First-principles data

DFT-r2SCAN run on Ir4Pb3Ge (Pmm2, orthorhombic) (remark: doubtful: the cell and its end members may not have kept one structure) finished: alloy formation enthalpy from the Pnma parent compounds IrGe and IrPb = 55.73 meV/atom